Crystal, Symmetry, Case, Method, Remark, Result
the reaction Ti(CH2)Cl3* → TiCl3* + CH2* on Al-terminated γ-TiAl(110), -, -, harmonic transition-state theory on optB88-vdW//rev-vdW-DF2, the same calculation in rev-vdW-DF2 missed its lab check on barriers; the saddle has no imaginary mode on a rigid slab, "base-10 logarithm of the forward reaction rate constant in s⁻¹ at 200 °C 10.4; base-10 logarithm of the forward reaction rate constant in s⁻¹ at 300 °C 10.9; base-10 logarithm of the forward reaction rate constant in s⁻¹ at 400 °C 11.2; 300 °C reverse rate constant per site at unit coverages, log10(k/s⁻¹) 8.4"
In segregated at the Σ5 (310)[001] symmetric tilt grain boundary in bcc Mo, -, one solute atom per 0.78 nm², RPBE, the same calculation in r2SCAN missed its lab check, solute segregation energy to the lowest-energy site from a substitutional site in bulk Mo (negative if bound) -0.62 eV
C₂H₆* → 2 CH₃* on the Si-terminated IrSi(011) surface (b < a < c), -, -, rev-vdW-DF2, not checked against measurements, ΔE of reaction with adsorbates at infinite separation -0.95 eV
α-quartz silica, P3₂21, "Fe interstitial, net spin 3 μB at charge +1 and 4 μB at charge 0, in a metastable form at charge 0", HSE06, -, ΔQ (+1/0) 5.12 amu^½ Å; largest atomic displacement between the +1 and 0 charge states 0.54 Å
tetragonal BaTiO₃(001) thin film (space group P4mm) with chromium (001) top and bottom electrodes shorted together, -, "16 cation planes thick, ending in TiO2 below and BaO above, bcc Cr strained to fit the film, single domain, polarized away from the top interface, planes counted from the interface that the polarization points away from", r²SCAN+rVV10, not checked against measurements; an interface reacted, out-of-plane polar shift between the cation and anion sublattices at cation layer 1 0.61 Å; out-of-plane polar shift between the cation and anion sublattices at cation layer 2 0.27 Å; out-of-plane polar shift between the cation and anion sublattices at cation layer 3 0.21 Å; out-of-plane polar shift between the cation and anion sublattices at cation layer 4 0.20 Å; out-of-plane polar shift between the cation and anion sublattices at cation layer 5 0.16 Å; out-of-plane polar shift between the cation and anion sublattices at cation layer 6 0.17 Å
interstitial H near the interface of amorphous Al2O3 on amorphous InGaZnO4, -, "5.2 Å into the amorphous Al2O3 from interface 2, bonded to 1 O at charge +1, bonded to 1 Al at charge -1", TASK, one site in one model; one charge is only metastable; the same calculation in HSE06 missed its lab check, defect level (+1/0) above E_V of a-InGaZnO₄ 4.81 eV; defect level (+1/-1) above E_V of a-InGaZnO₄ 2.92 eV
intermediate in the aqueous cleavage of the Si-Si bond of SiH(SiH3)2-SiH3 (a cluster model of silicon) by F⁻, -, "3 further explicit waters, etchant at 1 mol/L, direct path with no adduct; at this point: with the bond broken and a new group on the center", ωB97M-V/SMD//B3LYP-D4, -, IAO partial charge of the central Si 0.72 e; IAO atomic charge on the departing Si atom -0.28 e
2H-MoS2, P63/mmc, "interstitial Fe, with the pure elements as reservoirs", r²SCAN+rVV10 with HSE06 band edges, a lower state may be missing; not checked against measurements, formation energy with the Fermi level at midgap 1.61 eV; favored charge state for the Fermi level at the gap center 1 e
"single Co adatom on bare CoSi2(111), ending in a Si-Co-Si trilayer", -, -, r²SCAN+rVV10, -, shortest distance to an Co atom at the transition state of the lowest-barrier hop 2.25 Å; h_TS of the easiest hop (zero at the clean surface's outermost atom) 1.42 Å; net Bader charge at the saddle point of the lowest-energy hopping path 0.24 e; magnitude of the adatom's Hirshfeld spin moment at the transition state of the lowest-barrier hop 2.05 μ_B
polar orthorhombic (Pca21) Hf0.5Zr0.5O2 with uncompensated vacancies on 1.56% of the O sites, -, "(001) film at -2% biaxial strain, one quasi-random Hf16Zr16O63 cell, single domain, axis 1 the long one and 3 along the polarization as counted from fluorite", PBEsol, not checked against measurements, "d33,eff of a clamped film along the film normal -2.60 pm/V"
low-density non-crystalline InGaZnO₄ (mass density 5.53 g/cm³), -, "O atom (bonded to 1 In, 1 Ga and 1 Zn; 2.96 Å from the defect) at an O vacancy (charge 0; the missing O was bonded to 2 In, 1 Ga and 1 Zn; nearest metals Ga at 1.4 Å, Zn at 1.6 Å, In at 2.5 Å, In at 2.9 Å and Ga at 3.1 Å)", r2SCAN, such values missed their lab check; a learned potential made the glass, C_Q (e²qQ/h) of ¹⁷O 5.59 MHz; asymmetry parameter η of the electric field gradient tensor 0.36
Pca2₁ ZrO₂ with 6.25% Nb on cation sites and 3.12% N on anion sites, -, "stress-free, one quasi-random Zr30Nb2O62N2 cell, single domain, axis 1 the long one and 3 along the polarization as counted from fluorite", r2SCAN, not checked against measurements, piezoelectric stress constant e33 -1.57 C m⁻²; piezoelectric stress constant e31 -2.45 C m⁻²; piezoelectric stress constant e32 -2.21 C m⁻²; piezoelectric stress constant e15 -0.41 C m⁻²; piezoelectric stress constant e24 0.83 C m⁻²
"tetragonal P42/nmc phase of HfO₂ with Y on 6.25% of the cation sublattice, 1.56% of O sites vacant for charge compensation and a further 3.12% vacant without compensation", -, "stress-free, one quasi-random Hf30Y2O61 cell", r2SCAN, the same calculation in r2SCAN+rVV10 missed its lab check; an electronic state is unsure, energy relative to the polar orthorhombic Pca2_1 phase 26.9 meV per formula unit
C₂F⁺ formation from gas-phase C₂F₂ (e⁻ + C₂F₂ → C₂F⁺ + F + 2e⁻), -, parent molecule: difluoroacetylene, r²SCAN-D4//ωB97X-D3(BJ), -, 0 K thermochemical limit for the reaction 16.21 eV
Mg-Ti co-doped wurtzite AlN with 12.5% Mg and 12.5% Ti on the cation sites, -, "stress-free, one quasi-random Al36Mg6Ti6N48 cell", HSE06, this method missed its lab check, calculated VBM–CBM gap (counting any defect levels) 2.7 eV
"Ge(100)-(2×1), with one OH and one H on each dimer, and every OH on the same side of the row", -, "band of the O-H stretch of OH bonded to Ge (the lower in wavenumber of 2 such; one mode per cell) at the reacting site after the step O-H* + HfCl4 → O-HfCl3* + HCl, 1.3 nm² cell", rev-vdW-DF2, the product may have lower forms, harmonic frequency ω 3514 1/cm
"MoSSe/MoSe₂ van der Waals bilayer (AbA BcB, upper layer ordered S-Mo-Se from the interface)", -, "sites lettered from the bottom, anions in capitals, strained to a common lattice", optB86b-vdW, not checked against measurements, absolute VBM position (referenced to the vacuum above) -4.780 eV; conduction band edge E_c relative to the vacuum level on the upper side -3.944 eV
aqueous-phase Ge–H bond breaking induced by OH⁻ in the GeH(SiH₃)(OH)–H cluster representing SiGe, -, "3 further explicit waters, etchant at 1 mol/L, associative path", DLPNO-CCSD(T)/CBS//B3LYP-D4 plus ωB97M-V/SMD solvation, "this method missed its lab check; no saddle was found, so a constrained structure stands in for it", ΔG‡(TS2) with respect to the separated reactants for Ge–H bond scission at 25 °C 112.8 kJ/mol
"PhSH adsorbed on Si(100)-(2×1), with one OH and one H on each dimer, and every OH on the same side of the row", -, "coverage 0.85 per nm², intact", ωB97M-V//r²SCAN+rVV10, not checked against measurements, binding energy to the surface (negative if bound) -0.67 eV
reaction SiOC(CH3)(CHC(CH3)(O))* → acac* + Si* on Si-terminated MnP-type RhSi(011) (axes b < a < c), -, acac: acetylacetonate, harmonic transition-state theory on RPBE//rev-vdW-DF2, -, "base-10 logarithm of the forward reaction rate constant in s⁻¹ at 200 °C 8.3; base-10 logarithm of the forward reaction rate constant in s⁻¹ at 300 °C 9.4; base-10 logarithm of the forward reaction rate constant in s⁻¹ at 400 °C 10.1; 300 °C reverse rate constant per site at unit coverages, log10(k/s⁻¹) 12.2"
clean TiN(100), -, "reaction [C6H6N]* + TiCl4 → Cl* + [C6H6N]TiCl3 at a full inhibitor layer of aniline (bound by aniline → C6H6N* + ½ H2; 4.5 per nm²), 1.78 nm² cell, gas at 10 Pa", transition-state theory on optB88-vdW//r²SCAN+rVV10, "not checked against measurements; from a constrained structure, not a true saddle; its electronic state is in doubt; the true top may be higher; with estimated vibrations", "Arrhenius E_a of the reaction from the adsorbed state at 250 °C 2.54 eV; log10 of the first-order rate constant for reaction of the adsorbed species, in s⁻¹, at 250 °C -13.4"
beta-silicon nitride, -, "As-for-Si substitution, charge 0, spin 1/2, about Cs symmetry, nucleus: Si with 4 N at 1.68 to 1.73 Å, 3.02 Å from the atom with the most spin, mean of 2 alike", PBEsol on HSE06 geometries, this charge is never the stable one, local spin population from Voronoi analysis 0.024 electrons
amorphous indium gallium zinc oxide with an atomic ratio of In:Ga:Zn = 3:2:1, -, "O atom (bonded to 2 Ga and 1 Zn at 1.79 to 2.06 Å), defect-free, quenched sample 2", LAK on r²SCAN geometries, such values missed their lab check; a learned potential made the glass, C_Q (e²qQ/h) of ¹⁷O 3.74 MHz
zircon-type hafnium silicate, -, "Si-on-Hf antisite defect, in its lowest form at each charge", r2SCAN, the supercell may bias an open shell's anisotropy; not checked against measurements, "minimum principal component of the elastic dipole tensor, charge state -1, Fermi level at the valence band maximum (positive for expansion) -0.7 eV; middle of the three eigenvalues of the elastic dipole P, charge state q = -1, Fermi level pinned at the VBM, P > 0 for expansion 4.0 eV; maximum principal elastic dipole, charge -1, E_F − E_VBM = 0 (positive for expansion) 8.7 eV"
bare m-HfO₂(001) surface, -, "surface Hf atom (bonded to 5 O, and to 2 O of the adsorbate; 1.1 Å below the adsorbate-free surface's top heavy atom) beside reacted acetic acid (split into C2H3O (on Hf and O) and OH (on Hf)), coverage 0.95 per nm²", r²SCAN ΔSCF on r²SCAN+rVV10 geometries, "its lab check passed, but had no case like this; the surface is metastable, as it has a lower form; other products may be lower; less sure for a transition metal in a compound", Hf 4f7/2 chemical shift referenced to the substrate's own Hf 4f7/2 line 0.15 eV; initial-state part of BE(Hf 4f7/2) − BE(substrate Hf 4f7/2) -0.05 eV; ΔBE_final(Hf 4f7/2) vs. substrate peak 0.20 eV
the aqueous cleavage of the Si-O bond of Si(OH)3-OSi(OH)3 (a cluster model of SiO2) by OH⁻, -, "no further explicit waters, etchant at 1 mol/L, associative path", LC-ωPBE-D3(BJ)/SMD//B3LYP-D4, "this method missed its lab check; with so few waters the separated reactants lie too high, so the etchant seems too reactive", "relative Gibbs energy of the pre-reactive complex (25 °C, separated reactants as zero) -62.8 kJ/mol; ΔG‡(TS1) vs. separated reactants (Si–O formation + H transfer, 25 °C) -26.3 kJ/mol; G(adduct intermediate) − G(separated reactants) at 25 °C -49.1 kJ/mol; ΔG‡(TS2) with respect to the separated reactants for Si–O bond scission at 25 °C -25.7 kJ/mol; relative free energy of the product complex (PC) at 25 °C, with the sum of the isolated reactants set to zero -50.9 kJ/mol"
hexagonal La2O3, P-3m1, "interstitial O, charge +1, spin 1/2, about Ci symmetry, nucleus: La with 7 O at 2.37 to 2.75 Å, 4.11 Å from the atom with the most spin, mean of 2 alike", r²SCAN on HSE06 geometries, this charge is never the stable one, local spin population from Voronoi analysis 0.000 electrons
gas-phase dissociation ZnCl(OCH2CF3)⁺ → ZnCl + OCH2CF3⁺ (rearranged), -, -, ωB97M-V//ωB97X-D3(BJ), not checked against measurements, reaction energy for dissociation at 0 K 1.26 eV
polar orthorhombic (Pca21) HfO2 with Sc on 6.25% of the cation sites and Ta on 6.25% of the cation sites, -, "stress-free, one quasi-random Hf28Sc2Ta2O64 cell, lowest unconstrained path found for polarization reversal in 32 formula units", HSE06 on r²SCAN+rVV10 geometries, -, calculated VBM–CBM gap (at the transition state) 5.4 eV
4H-silicon carbide, -, "complex formed by the H interstitial and a B-for-Si substitution, in its lowest form at each charge", DD-r²SCAN, not checked against measurements, (0/-) defect level above the top of the valence band 3.20 eV; pressure coefficient of the (0/-1) transition level relative to the valence band maximum 6 meV/GPa; ∂(E_CBM − ε(0/-1))/∂P -3 meV/GPa
the gas-phase dissociative electron attachment e⁻ + Sn(vinyl) → Sn + C2H3⁻, -, -, B2GP-PLYP-D3(BJ)//ωB97X-D3(BJ), not checked against measurements; an atom's spin-orbit lowering may be too small, 0 K thermochemical limit for the reaction 2.09 eV
gas-phase dissociative ionization e⁻ + EtNH2 → CH2NH2⁺ + CH3 + 2 e⁻, -, parent molecule: ethylamine, PBE0-D3(BJ)//ωB97X-D3(BJ), -, 0 K thermochemical limit for the reaction 9.76 eV